rev-vdW-DF2 with HSE06 band edges run on MgZn7Se8 (F-43m), Ca on Mg's site, an ordered alloy, with the pure elements as reservoirs (remark: not checked against measurements) finished: formation energy with the Fermi level at midgap = -0.26 eV, defect charge state q (E_F at midgap) = 0.00 e
r2SCAN with HSE06 band edges run on Al7BN8 (Cm), Mn at the B position, ordered structure, atoms exchanged with the bulk elements (remark: not checked against measurements) finished: formation energy with the Fermi level at midgap = -0.13 eV, defect charge state q (E_F at midgap) = -1 e
r2SCAN+rVV10 with HSE06 band edges run on GaAlSb2 (P-4m2), vanadium at the Ga position, ordered structure, atoms exchanged with the bulk elements (remark: not checked against measurements) finished: formation energy with the Fermi level at midgap = 1.21 eV, defect charge state q (E_F at midgap) = 0.00 e
r2SCAN+rVV10 with HSE06 band edges run on rocksalt lead selenide, Pt interstitial, Δμ_i = 0 for all elements, relative to the elemental phases (remark: a lower state may be missing; not checked against measurements) finished: formation energy with the Fermi level at midgap = 1.22 eV, defect charge state q (E_F at midgap) = 0.00 e